InGaZnO4 with an amorphous structure, O atom (bonded to 1 In, 1 Ga and 1 Zn; 3.51 Å from the defect) at an O vacancy (charge 0; the missing O was bonded to 3 In and 1 Zn; nearest metals In at 1.5 Å, In at 2.0 Å, In at 2.4 Å, Zn at 2.5 Å and Zn at 3.1 Å); HSE06 on r²SCAN geometries (remark: such values missed their lab check; a learned potential made the glass); electric quadrupole coupling constant C_Q of the O-17 nucleus -3.88 MHz